DFT results

## Ga4P3N [P-43m]
r2SCAN results
energy of mixing ΔE_mix (reference states: GaN and GaP, both in space group F-43m): 168.7 meV atom⁻¹

## Ga2PN [P-4m2]
LDA results
energy of mixing ΔE_mix (reference states: GaN and GaP, both in space group F-43m): 240.9 meV atom⁻¹

## Ga4PN3 [P-43m]
r2SCAN results
energy of mixing ΔE_mix (reference states: GaN and GaP, both in space group F-43m): 223.0 meV atom⁻¹

## Ga8P5N3 [I-4m2]
WC results
remark: doubtful: it includes the strain energy of another functional's geometry
energy of mixing ΔE_mix (reference states: GaN and GaP, both in space group F-43m): 207.2 meV atom⁻¹